monoclinic Ga₄Al₂N₅Sb in No. 8 by HSE -> computed band gap 0.00 eV
TiSe in Pnma, +0.8% uniaxial strain along [001] by TM -> computed band gap 0.00 eV
tetragonal La₂CoGa₈ in No. 123, in the unit cell of Lu₂CoGa₈ by GGA-PBEsol -> computed band gap 0.00 eV
monoclinic La₂CoAg in No. 11, [010] axis strained uniaxially by +0.75% by r²SCAN -> computed band gap 0.00 eV
hexagonal PF₃ in No. 173, pressure: 1 GPa by DD-r²SCANH -> computed band gap 10.53 eV
trirutile Ta₂VO₆ by r²SCANh (remark: not the ground state) -> computed band gap 1.08 eV
C6H18Si2Po in C2/c by PBE0 -> computed band gap 4.99 eV
monoclinic MgSiAsP in No. 5, chemically ordered, C2 by evGW@r²SCAN -> computed band gap 1.86 eV